Simulation summary

| crystal | space group | case | theory | result |
|---|---|---|---|---|
| ordered In0.5Ga0.5Se | #51 | - | r²SCAN+D3(BJ) | hole eff. mass (directional harmonic avg.) 0.271 m_0 |
| ordered Ta7Si0.5Ge0.5 | #65 | - | DFT (PBEsol) | average DOS within approximately ±0.4 eV of the Fermi level 0.948 states/eV per atom; mixing energy relative to Ta7Ge and Ta7Si in the I4/mmm structure 0.226 meV/atom |
| Al3Ir2Ca2 | #12 | - | HSE06 hybrid DFT | average DOS within approximately ±0.4 eV of the Fermi level 0.377 states/eV per atom |
| ordered PtSSe0.5Te0.5 | #8 | neutral Cu_i, 36-atom supercell, referenced to the pure elements | r²SCAN+rVV10 | energy of formation 1.2 eV |
| Al2Zr6P | #189 | - | optB88-vdW | average DOS within approximately ±0.4 eV of the Fermi level 1.027 states/eV per atom |
| Rb2GeBr2I2 (100) surface | #139 | 13.6 Å thick film | HSE06 hybrid DFT | calculated band-gap energy 2.1 eV |
| Zn2Ni3B | #12 | P_B, 1/6 substitution | DFT (PBEsol) | average DOS within approximately ±0.4 eV of the Fermi level 0.412 states/eV per atom |
| Pt2Ni3Ru | #38 | - | SevenNet-0 (machine-learned potential) | G_VRH 55.04 GPa; E_Hill 153.4 GPa; highest phonon frequency at q = 0 for the cell used in the calculation 230.2 cm⁻¹; mixing energy relative to RuNi5 and RuPt5 in the Amm2 structure -3.760 meV/atom; Poisson's ratio νH in the Hill approximation 0.394; vL (polycrystal) 4.743 km s⁻¹ |